Crystal & Symmetry & Case & Method & Remark & Result & lab value \\
\hline
Nb$_2$CN & No. 36 & (110)-oriented surface, 4.1 Å thick film & HSE06 & doubtful: it includes the strain energy of another functional's geometry & surface energy 2.54 J/m2 & - \\
Zr$_5$Ge$_3$ & No. 193 & - & r2SCAN & - & lattice constant a 8.084 Å; lattice constant c 5.612 Å & a = 7.99 Å \\
Ge$_3$AsP$_2$ & No. 12 & Sb replacing Ge (next to 1 Ge and 3 P), 1 in every 18 substituted & SCAN+rVV10 & doubtful: it includes the strain energy of another functional's geometry & substitution energy 1.42 eV & - \\
Mg4CdTe5 & R3m & (11-20) surface, 6.8 Å film & HSE06 & - & surface energy 0.35 J/m2 & - \\
K$_2$MnHgCl$_6$ & No. 2 & (110)-oriented surface, 3.6 Å thick film & GAM & not the ground state & largest spin moment on one atom 4.515 μB & - \\
L12 Mn3Sb & Pm-3m & (111) surface, 8.7 Å film & r2SCAN & - & surface energy 1.28 J/m2 & - \\
MgZn$_3$C$_4$N$_8$ & No. 166 & - & PBEsol & - & mean electron effective mass 0.64 m_e & - \\
RhCoCu2Al6 & P3m1 & neutral antisite Rh on the Al sublattice (Rh_Al) (next to 6 Al, 3 Co, 1 Cu and 1 Rh), pure-element reservoirs, 30-atom supercell & r2SCAN+rVV10 & - & formation energy 1.04 eV & - \\